Simulation summary

* alpha-cristobalite SiO2 (101) surface carrying 4.9 × 10¹⁴ single silanols/cm², band of the Si-O stretch of O bonded to Hf and Si (one mode per cell) at the reacting site after the step Hf-O-H* + Ti(OMe)4 → Hf-O-Ti(OMe)3* + MeOH (earlier: HfCl4 binds at O-H and loses Cl as HCl, then H2O replaces the grafted group's Cl with OH, releasing HCl (three times)), slab model with a cell area of 1.6 nm²: r²SCAN+rVV10 (remark: the product may have lower forms) avg. bond length (stretching bonds) 1.601 angstrom, Cartesian interatomic force constant along the bond 27.6 eV/Å², weight of the assigned motion in the band 53 %
* Al3O3N with an amorphous structure, reaction Al-N + H2 → Al-H + H-N of one molecule with one Al-N bond, single site chosen for low TS energy, bond length: 2.04 Å, attacked Al coordination: 1 O + 3 N, leaving N coordination: 4 Al, angles to the bond at that N: 107°, 110°, 112°: PBE0-D3(BJ) on r²SCAN+rVV10 geometries (remark: barely checked against measurements; a learned potential made the glass; other bonds change too; probably about 0.2 eV too low, to judge by coupled cluster on molecules; the search is unsure in glasses with a metal) E(TS) − E(free molecule) − E(empty glass) 1.14 eV, reaction barrier measured from the molecule's most stable state beside the bond 0.58 eV
* pristine Ag(111), N atom (in H3N2; bonded to H and N, and to 2 Ag of the surface) of the adsorbed product of the step N2H4 → NHNH2* + H* (N2H4 dissociates at a bond to H), surface concentration Γ = 0.87 nm⁻²: PBEsol ΔSCF on r²SCAN+rVV10 geometries (remark: not checked against measurements; the product may have lower forms) work-function-corrected N 1s BE shift (adsorbate-free surface Φ added) relative to N bonded to 2 H and N in gas-phase N2H4 -3.31 eV
* InGaZnO4 (P2/m), Sn on In's site next to Zn on Ga's site, with its cations ordered, on the In site with 6 O neighbours at a mean 2.19 Å, net spin 1 μB at charge +1 and 0 μB at charge 0: HISS (remark: such values missed their lab check) vertical transition energy for radiative electron capture, initial charge state +1 1.83 eV, E_abs for hole photoemission to the valence band from q = +1 (vertical) 2.21 eV
* amorphous In-Zn oxide (In:Zn = 5:1), O atom (bonded to 2 In and 2 Zn at 2.09 to 2.17 Å), defect-free, quenched sample 3: LAK on r²SCAN geometries (remark: such values missed their lab check; a learned potential made the glass) ¹⁷O quadrupole coupling constant (C_Q) 2.89 MHz
* amorphous InGaO_x (In/Ga = 2/1), O atom (bonded to 2 In and 1 Ga at 1.87 to 2.19 Å), quenched structure 3, no defects: LAK on r²SCAN geometries (remark: such values missed their lab check; a learned potential made the glass) ¹⁷O quadrupole coupling constant (C_Q) 3.36 MHz
* gas-phase dissociative ionization e⁻ + ScPhCl2 → ScPhCl + Cl⁺ + 2 e⁻: B2GP-PLYP-D3(BJ)//ωB97X-D3(BJ) (remark: not checked against measurements) thermochemical onset at 0 K 18.20 eV
* Y,H-codoped t-HfO2 (P42/nmc) with 3.12% Y on the cation sublattice and 1.56% H on the anion sublattice, stress-free, Hf31YO63H SQS supercell, one configuration: LDA (remark: the same calculation in r2SCAN+rVV10 missed its lab check; functionals disagree widely) average low-frequency dielectric constant at constant strain 57.0, smallest principal component of the clamped static dielectric tensor 18.6, intermediate principal value of the clamped static dielectric tensor 74.5, ε_max^S (static, largest principal value) 78.1
* beta-Si3N4 (P63/m), V on Si's site, charge +1, no free-carrier scattering, 1e20 defects/cm³, averaged over directions: r²SCAN + T-matrix and Boltzmann transport (remark: this method missed its lab check on dopants that give free carriers; the defect's scattering is probably a little low; this method makes the pure crystal's conductivity far too high; a defect's relative effect may be much too large) relative reduction in κph (300 K) 41 %
* Si(111), with one OH on each top Si atom, reaction O-H* + InMe3 → O-InMe2* + CH4 (first ligand exchange), computational cell spanning 1.15 nm^2: r²SCAN+rVV10 (remark: its k-points omit Γ, so the gap may be too wide) E_HOMO (slab, vs. vacuum, before reaction) -4.56 eV, pre-reaction slab LUMO (vs. vacuum) -3.25 eV, post-reaction HOMO level of the slab relative to E_vac (any gaseous by-product removed) -4.46 eV
* GaN (gallium nitride), silicon-vacancy pair (Si_Ga–V_Ga), charge 0, C1 symmetry, local vibrational mode: the 3rd highest of 7, mainly a stretch of N-Si: HSE06 at r²SCAN's lattice (remark: the ground state's spin is unsure; may lie within the host's longitudinal optical band) vibrational frequency in the harmonic approximation 774 cm^-1
* a-InGaZnO (In:Ga:Zn = 1:3:2), quenched structure 6, no defects: r²SCAN ΔSCF (remark: such values missed their lab check; a learned potential made the glass) shift in mean XPS binding energy difference (O 1s − In 3d), referenced to crystalline In2O3 0.36 eV, offset of the mean oxygen 1s minus gallium 2p binding-energy difference from the crystalline beta-Ga2O3 value -0.14 eV, shift in mean XPS binding energy difference (O 1s − Zn 2p), referenced to crystalline ZnO -0.22 eV
* bare monoclinic ZrO2(001), ordered monolayer of the sulfonic acid C8H18O3S (R-SO3H → RSO3* + H*, R = octyl, H* on a surface anion), 3.73 molecules per nm², 1 per cell: rev-vdW-DF2 (remark: this kind of calculation missed its lab check; such changes were mostly too negative; the surface may rebuild to a lower form) work function shift relative to the uncoated surface, from the vacuum potential step in the absence of band bending -0.97 eV
* bare Cu(111), reaction Ni(CO)4 → Ni(CO)3* + CO* (dissociative adsorption), 0.88 nm² cell: r²SCAN+rVV10 TS bond length of the Ni–C bond that is cleaved 2.40 angstrom, lower bound on the imaginary mode frequency at the first-order saddle point 150 cm^-1
* cluster of 2 Sn atoms on the clean W termination of WC(0001), lowest-energy geometry found, no chemical reaction with the support: r²SCAN+rVV10 (remark: this method missed its lab check) Eb = [n E_adatom/slab − E_cluster/slab − (n − 1) E_slab]/n 0.31 eV, dissociation energy for loss of one atom as an isolated adatom 0.63 eV, per-atom atomisation energy of the adsorbed cluster into gas-phase atoms, leaving the clean slab 4.51 eV
* O diffusion along the Σ5 (001) twist grain boundary in bcc Mo: RPBE (remark: the same calculation in r2SCAN missed its lab check; the path in the bulk is nearly flat, and its top is unsure) activation energy difference relative to bulk diffusion, along the easiest direction 0.78 eV, effective boundary activation energy with segregation, Qgb + E_seg, minus the bulk activation energy (lowest-Q direction) -1.61 eV
* monoclinic hafnia, barium-titanium pair (Ba_Hf–Ti_Hf), charge -1, spin 1/2, about C1 symmetry, nucleus: Ti with 6 O at 1.85 to 2.18 Å, part of the defect, 2.97 Å from the atom with the most spin: HSE06 (remark: not checked against measurements; this charge is never the stable one) ⁴⁷Ti QCC -28.0 MHz, electric field gradient asymmetry parameter 0.05
* amorphous In2O3, O atom (bonded to 4 In; 2.97 Å from the defect) at interstitial H (charge -1; as a hydroxyl; nearest metals In at 2.5 Å, In at 2.6 Å, In at 2.7 Å, In at 2.9 Å and In at 3.0 Å): LAK on r²SCAN geometries (remark: such values missed their lab check; a learned potential made the glass; it may ionize in a larger cell; metals trap two of the electrons, and in HSE06 such forms are almost never as stable as charge +1) ¹⁷O quadrupole coupling constant (C_Q) -1.27 MHz
* Ge(100)-(2×1), with one OH and one H on each dimer, and every OH on the same side of the row, O atom (in C5H2F6O2; bonded to H and C; accepting an H bond from O, donating an H bond to O) of reacted hexafluoroacetylacetone (enol) (turned into C5H3F6O3 (with OH from the slab, on Ge)), coverage 0.78 per nm²: r²SCAN ΔSCF on r²SCAN+rVV10 geometries (remark: its lab check passed, but had no case like this; other products may be lower) EB(O 1s) (adsorbate-free surface E_vac = 0, calibrated to one experimental line) 538.32 eV
* amorphous InZnO_x (In/Zn = 1/1), In atom (bonded to 6 O; 2.72 Å from the defect) at interstitial H (charge -1; as a hydroxyl; nearest metals In at 2.6 Å, In at 2.7 Å, In at 3.2 Å, In at 3.2 Å and In at 3.4 Å): HSE06 on r²SCAN geometries (remark: such values missed their lab check, which had only other elements; a learned potential made the glass; it may ionize in a larger cell; metals trap two of the electrons, and in HSE06 such forms are almost never as stable as charge +1) quadrupole coupling constant C_Q of ¹¹⁵In -186 MHz
* lone Pd ad-atom on Zn(0001): r²SCAN+rVV10 (remark: this method missed its lab check on barriers) adatom migration barrier for hopping in the most favourable direction 0.062 eV
* reaction RuCp2(g) + 6 AlH3(N(CH3)3)(g) → RuAl6(s) + 6 N(CH3)3(g) + 5 C2H4(g) + 4 H2(g): RPBE//rev-vdW-DF2 (remark: this method missed its lab check, putting depositions too far uphill) electronic reaction energy ΔEr -4.30 eV, Gibbs free energy of reaction at 200 °C and 1 bar partial pressure of each gas -9.29 eV, Gibbs free energy of reaction at 300 °C and 1 bar partial pressure of each gas -10.40 eV, Gibbs free energy of reaction at 400 °C and 1 bar partial pressure of each gas -11.50 eV
* unmodified TiN (100) surface, ordered monolayer of the alcohol C12H26O (R-OH → RO* + ½ H2, R = dodecyl), packing density 3.2 molecules/nm², 2 per supercell: rev-vdW-DF2 (remark: this kind of calculation missed its lab check; such changes were mostly too negative) ΔΦ 0.08 eV
* amorphous GaZnO_x (Ga/Zn = 1/5), hydroxyl's O at interstitial H (charge +1): r²SCAN ΔSCF (remark: a learned potential made the glass; some sites include a lasting rearrangement of the glass) intersite spread in the chemical shift of the O 1s photoelectron binding energy (1σ, 28 sites) 0.42 eV
* single N atom with free-standing graphene containing a 21.8° tilt boundary of 5- and 7-membered rings: transition-state theory on HSE06-D3(BJ) on r²SCAN+rVV10 geometries (remark: not checked against measurements; bonds of the sheet break open; only between two bound sites, not for getting free; leaving the opening costs more; rough, by a factor of ten or more; no tunnelling) log10 of the rate constant in s⁻¹ for crossing the barrier through the sheet from the landing site at 25 °C -3.8, log10 of the rate constant in s⁻¹ for crossing the barrier through the sheet from the landing site at 400 °C 5.5
* SiH2Cl adsorbate on Si-terminated NbSi2(10-12) bearing 9.1 Cl atoms nm⁻², periodic surface cell of 1.53 square nanometres: rev-vdW-DF2 (remark: the surface itself rearranges; the layer rearranges into a higher form than its reference, and a lower one may exist; an adsorbed state may be short-lived; the layer has a lower arrangement that the search missed; the search may have missed a lower arrangement of the layer; may include a further rebuilding of the surface) minimum Si-Si bond length between adsorbate and surface 2.41 angstrom, intramolecular Si–H bond length of the adsorbed species 1.49 angstrom, intramolecular Si–Cl bond length of the adsorbed species 2.10 angstrom
* loss of C2H5 from adsorbed Al(C2H5)3, giving Al(C2H5)2* and C2H5*, on Al-terminated RuAl(100) already carrying 7.4 CO per nm², periodic surface cell of 1.07 square nanometres: rev-vdW-DF2 (remark: this method missed its lab check on clean surfaces' barriers; the barrier may be too high, as the path starts above the reactants' lowest state; the surface itself rearranges; the layer rearranges into a higher form than its reference, and a lower one may exist; an earlier saddle may be higher; it binds differently on the clean surface) change in transition-state energy from the clean surface, with both energies relative to the gas 0.34 eV
* amorphous InGaO_x (In/Ga = 3/1), O atom (bonded to 4 In; 2.98 Å from the defect) at interstitial H (charge -1; as a hydroxyl; nearest metals In at 2.6 Å, In at 2.6 Å, In at 2.7 Å, In at 2.7 Å and In at 3.1 Å): LAK on r²SCAN geometries (remark: such values missed their lab check; a learned potential made the glass; metals trap two of the electrons, and in HSE06 such forms are almost never as stable as charge +1; includes a lasting rearrangement of the glass) ¹⁷O quadrupole coupling constant (C_Q) 1.82 MHz
* GeS2 with an amorphous structure, one CO molecule: r²SCAN on r²SCAN+rVV10 geometries (remark: not checked against measurements; a learned potential made the glass; in some cells the barrier is only a lower bound for its path, or one of the path's saddles is unconfirmed, so the barrier may be too low) energy barrier for permeation from the gas phase to the highest saddle point on the most favourable path through the glass, median across 5 simulation cells 0.70 eV, migration barrier from the lowest-energy site to the highest saddle point on the most favorable path through the glass, median across 5 simulation cells 0.74 eV
* the aqueous reaction HF + Si(OH)3(SbH2) → SiF(OH)3 + SbH3, undissociated molecules at 1 mol/L in pure water, no explicit solvent: ωB97M-V/C-PCM//B3LYP-D4 (remark: checked against only a few measurements) Gibbs free energy of reaction at 25 °C -133.1 kJ/mol
* bare (10-10) surface of AlN, band of the C-H stretch of CH3 bonded to N (the highest in wavenumber of 6 such; one mode per cell) at the reacting site after the step Hf(NMe2)4 → Hf(NMe2)3* + NMe2*, slab model with a cell area of 0.9 nm²: r²SCAN+rVV10 (remark: the product may have lower forms) vibrational frequency in the harmonic approximation 3206 cm^-1, 0→1 transition wavenumber (Morse oscillator estimate) 3074 cm^-1, harmonic wavenumber ν̃ of the deuterated analogue (D instead of H) 2365 cm^-1
* a-InGaZnO (In:Ga:Zn = 3:1:1), O atom (bonded to 1 In and 2 Ga at 1.82 to 2.08 Å), quenched structure 8, no defects: LAK on r²SCAN geometries (remark: such values missed their lab check; a learned potential made the glass) ¹⁷O quadrupole coupling constant (C_Q) 5.43 MHz